| crystal | symmetry | system | functional | remark | result |
|---|---|---|---|---|---|
| intermetallic IrCo<sub>3</sub> | Pm-3m | with the lattice vectors of IrPd<sub>3</sub> | r²SCAN+rVV10 | doubtful | density of states within about 0.2 eV of the Fermi level 0.845 states/eV per atom |
| intermetallic Mo<sub>4</sub>Pd<sub>3</sub>Pt | Fmm2 | - | MACE-MPA-0 (machine-learned potential) | without LO-TO splitting | highest zone-center phonon frequency 214 cm⁻¹ |
| Lu2InSi2 | Immm | - | DFT-PBEsol | - | formation energy -0.6 eV per atom |
| intermetallic Ni<sub>3</sub>Ga | I4/mmm | uniaxial [110] strain of +1.5% | AM05 | - | mean Fermi velocity 1.866 10⁵ m/s |
| intermetallic PtCoSn | C2/m | - | PBEsol+DMFT | - | largest lasting moment of a d shell in the paramagnet 0.829 μB; largest instantaneous moment of a d shell 1.520 μB; mass enhancement of the quasiparticles 2.105 |
| Nb2FeNi9 | P4/mmm | - | MACE-MPA-0 (machine-learned potential) | - | volume 12 Å³ per atom |
| Pm2O3 | P-3m1 | - | GAM | - | volume 16 Å³ per atom |
| magnesium cadmium zinc sulfide (Mg<sub>3</sub>Cd<sub>2</sub>Zn<sub>3</sub>S<sub>8</sub>) | Cm | at p = 12 GPa | DFT (LDA) | - | hole mass (harmonic mean over directions) 0.533 m_e |
| intermetallic Fe<sub>6</sub>Co | R-3m | at p = 4.5 GPa | HSEsol | - | density of states within about 0.2 eV of the Fermi level 0.432 states/eV per atom; spin polarisation near the Fermi level -56.48 %; largest spin moment on one atom 2.978 μB |
| indium selenide (In<sub>2</sub>Se) | C2/m | with the lattice vectors of In<sub>2</sub>Te | DFT-r2SCAN | - | calculated band gap 0.0 eV |
| LiZrIrSi | F-43m | on the lattice of LiTiIrSi | TPSS | - | calculated band gap 1.3 eV |
| cesium magnesium tin sulfide (Cs<sub>2</sub>MgSnS<sub>4</sub>) | I-42m | - | PET-MAD-S 1.6 (machine-learned potential) | - | elastic constant C44 10.87 GPa; Poisson's ratio (Hill average) 0.256; longitudinal speed of sound in a polycrystal 3.437 km/s; transverse speed of sound in a polycrystal 1.969 km/s; elastic Debye temperature 209.4 K |